DFT results

ScGe [Pnma], (001) surface, t_film = 8.1 Å by r²SCAN+SOC -> electronic density of states near the Fermi level (within about 0.2 eV) 0.828 states/eV per atom
SrBa₃ [Cmcm], (001) surface, t_film = 10.3 Å by r²SCAN+SOC -> electronic density of states near the Fermi level (within about 0.2 eV) 1.274 states/eV per atom
Heusler ScPd2Al [Fm-3m], (110) surface, 6.7 Å film by DFT-PBEsol -> electronic density of states near the Fermi level (within about 0.2 eV) 0.657 states/eV per atom
CrHfP [Pnma], (001) surface, t_film = 14.9 Å by DFT-PBEsol -> electronic density of states near the Fermi level (within about 0.2 eV) 0.772 states/eV per atom, spin polarisation near the Fermi level 32.04 %, maximum spin magnetic moment on a single atom 0.809 μB
PdCuZnAl [F-43m], (110) surface, 8.4 Å film by DFT (r2SCAN) -> electronic density of states near the Fermi level (within about 0.2 eV) 0.327 states/eV per atom
AgLa₂Si [P2₁/m], (010) surface, t_film = 6.6 Å by DFT-PBEsol -> electronic density of states near the Fermi level (within about 0.2 eV) 1.096 states/eV per atom
Mo₃Ta₂S₁₀ [Cm], freestanding sheet, 2 layers thick by r²SCAN+SOC -> electronic density of states near the Fermi level (within about 0.2 eV) 0.302 states/eV per atom
ZrS [P4/nmm], (100) surface, t_film = 8.9 Å by r²SCAN+SOC -> electronic density of states near the Fermi level (within about 0.2 eV) 0.623 states/eV per atom
Ga₃RuCa₂ [P6₃/mmc], (10-10) surface, t_film = 14.2 Å by hybrid DFT (HSE06) -> electronic density of states near the Fermi level (within about 0.2 eV) 0.454 states/eV per atom
AuPd₂Ca₃ [P4/mmm], (110) surface, t_film = 4.9 Å by hybrid DFT (HSE06) -> electronic density of states near the Fermi level (within about 0.2 eV) 0.384 states/eV per atom
Ga₄Ti₂La [I4/mmm], (101) surface, t_film = 12.7 Å by r²SCAN+SOC -> electronic density of states near the Fermi level (within about 0.2 eV) 0.851 states/eV per atom
CrW₅ [C2/m] by DFT-PBEsol -> electronic density of states near the Fermi level (within about 0.2 eV) 0.531 states/eV per atom
Ca4Mg [I4/m], (110) surface, 13.6 Å film by DFT (r2SCAN) -> electronic density of states near the Fermi level (within about 0.2 eV) 1.289 states/eV per atom
Pd₄As [P-42₁c], (001) surface, t_film = 5.7 Å by DFT (r2SCAN) -> electronic density of states near the Fermi level (within about 0.2 eV) 0.542 states/eV per atom
BiIn₂Sr [Pmmn] by DFT (LDA) -> electronic density of states near the Fermi level (within about 0.2 eV) 0.349 states/eV per atom
Rh₅Nb [Cmmm], (100) surface, t_film = 3.8 Å by v2-sregTM -> electronic density of states near the Fermi level (within about 0.2 eV) 1.811 states/eV per atom
VTi₂WC₄, (11-20) slab, ≈8 Å thick, Ti → Nb substitution at the outermost Ti sites by DFT (r2SCAN) -> electronic density of states near the Fermi level (within about 0.2 eV) 0.443 states/eV per atom
LaScSe2 [R-3m], (11-20) surface, 4.0 Å film by r²SCAN+D3(BJ)+SOC (remark: doubtful) -> electronic density of states near the Fermi level (within about 0.2 eV) 0.898 states/eV per atom
Y2ZrZn3 [P-3m1], (10-10) surface, 4.2 Å film by r²SCAN+SOC -> electronic density of states near the Fermi level (within about 0.2 eV) 1.126 states/eV per atom
Nb₃Ti₃GeSi₂ [P-62m], (10-10) surface, t_film = 11.8 Å by hybrid DFT (HSE06) -> electronic density of states near the Fermi level (within about 0.2 eV) 0.620 states/eV per atom
Fe2Rh6B [Fm-3m], (111) surface, 13.4 Å film by DFT-PBEsol -> electronic density of states near the Fermi level (within about 0.2 eV) 0.801 states/eV per atom, spin polarisation near the Fermi level 4.30 %, maximum spin magnetic moment on a single atom 3.301 μB
Al₈Ag [I4/mmm], (100) surface, t_film = 12.8 Å by DFT-PBEsol -> electronic density of states near the Fermi level (within about 0.2 eV) 0.442 states/eV per atom
GaTi₂ [Cmcm], (001) surface, t_film = 9.1 Å by r²SCAN+SOC -> electronic density of states near the Fermi level (within about 0.2 eV) 1.352 states/eV per atom
Ir₆Sc₂B [Fm-3m], (111) surface, t_film = 4.6 Å by r²SCAN+SOC -> electronic density of states near the Fermi level (within about 0.2 eV) 0.666 states/eV per atom